Simulation summary

We ran DFT-r2SCAN on Ta diffusion along the Σ5 (310)[001] symmetric tilt grain boundary in fcc Cu (remark: this method missed its lab check) and found that its ΔE_sub of Ta relative to the most stable Ta state there is 0.00 eV, its relative energy of the substitutional Ta–vacancy pair on Cu sites, referenced to the most stable Ta state there is 0.72 eV and its relative energy of the Ta interstitial or interstitialcy, referenced to the most stable Ta state there is 0.32 eV.